DFT results

shandite (Ni₃Pb₂S₂) / HSE06 / calculated band gap: 0.00 eV
Ag₅SbTe₄ [C2/m, monoclinic] / HSE06 / calculated band gap: 0.00 eV
TlCuO [I-4m2] / HSE06 / calculated band gap: 1.46 eV
barium nickel tetrafluoride (BaNiF₄) [Cmc2₁, orthorhombic] / GW (G₀W₀@r2SCAN) / calculated band gap: 7.16 eV
C₁₆H₁₈ [P2₁/c, monoclinic] / HSE06 / calculated band gap: 5.10 eV
lead fluoride sulfate (Pb₂(SO₄)F₂) [C2/c, monoclinic] / GW (G₀W₀@r2SCAN) / calculated band gap: 6.20 eV
LiMnF₅ [Pmmn, orthorhombic] / HSE06 / calculated band gap: 3.76 eV
Sn₃O₂F₂ [Pnma, orthorhombic] / r2SCAN+rVV10 / calculated band gap: 2.35 eV